Computed values

BLYP predicts that neutral Co_Ag in Co2AgAl2 intermetallic (R3m) (35-atom cell, from the pure elements) (remark: doubtful: it includes the strain energy of another functional's geometry) has a formation energy of -0.10 eV.
r2SCAN+rVV10 predicts that neutral V_In (site 1 of 5) in MgIn12Sn3 intermetallic (P4/mmm) (32-atom cell, from the pure elements) (remark: doubtful: it includes the strain energy of another functional's geometry) has a formation energy of 0.53 eV.
vdW-DF-C09 predicts that Cd substituting for In in Cu2InGaTe4 (I-42m) (1 in 4) has a substitution energy of 0.27 eV.
optB86b-vdW gives Sn2S3Te (P1) a density of states within about 0.4 eV of the Fermi level of 0.183 states/eV per atom.
r2SCAN+D3(BJ)-ATM gives the Fr2TaOCl5 (100) surface (I4mm) (3.5 Å film) (remark: doubtful: it includes the strain energy of another functional's geometry) a surface energy of 0.16 J/m2.
OFR2 gives CaSn2Se3 (calcium tin selenide) (C2/m) (remark: doubtful: it includes the strain energy of another functional's geometry) a formation energy of -0.97 eV/atom.
rSCAN gives neutral Se_Sn in Pb2SnSeTe2 (P3m1) (24-atom cell, from the pure elements) (remark: doubtful: it includes the strain energy of another functional's geometry) a formation energy of 1.85 eV.
r2SCAN predicts that Pt_Ir in Sc3Ir3Ge2Si (P31m) (1 in 9) has a lattice constant a of 6.632 Å, a lattice constant c of 3.812 Å, a mean distance from the doped site to its 12 nearest neighbours of 2.838 Å and a change in volume per atom of 0.433 %.
LDA gives neutral Ca_i in CaSb (calcium antimonide) (P-62m) (36-atom cell, Sb-rich) (remark: doubtful: it includes the strain energy of another functional's geometry) a formation energy of 0.27 eV.
HSE06 gives a freestanding sheet of Sn3S5Se (remark: doubtful) an ionization potential of 7.17 eV.
SCAN+rVV10 gives Cu_Zn (next to 1 S and 3 Se) in MgZnSSe (Cm) (1 in 8) a net spin moment of the cell of 1.006 μB and a largest spin moment on one atom of 0.364 μB.
optB88-vdW predicts that Cd_Al in TiCu2Al intermetallic (Fm-3m) (1 in 8) (remark: doubtful: it includes the strain energy of another functional's geometry) has a substitution energy of 0.91 eV.